Computed values

Calculations on FePtNi4 (space group #156) ((0001) biaxial strain, ε = +1%) with DFT-r2SCAN yield a density of states within about 0.2 eV of the Fermi level of 1.197 states/eV per atom, a spin polarisation near the Fermi level of -75.11 % and a largest spin moment on one atom of 2.887 μB.